PBE predicts that zinc-blende AlP (F-43m) has a Vickers hardness (empirical estimate) of 7.115 GPa, a longitudinal speed of sound in a polycrystal of 7.944 km/s, a transverse speed of sound in a polycrystal of 4.520 km/s and an elastic Debye temperature of 543.4 K. Experiment gives it a Vickers hardness of 9.4 GPa (zincblende) and a Debye temperature of 687 K (300 K).
PBE gives zinc-blende GaSb (F-43m) a Vickers hardness (empirical estimate) of 4.327 GPa, a longitudinal speed of sound in a polycrystal of 3.956 km/s, a transverse speed of sound in a polycrystal of 2.325 km/s and an elastic Debye temperature of 246.9 K. Experimentally, GaSb (F-43m) has a microindentation hardness of 4.48 GPa, a longitudinal speed of sound of 4.3 km/s, a transverse speed of sound of 2.52 km/s and a Debye temperature of 269 K.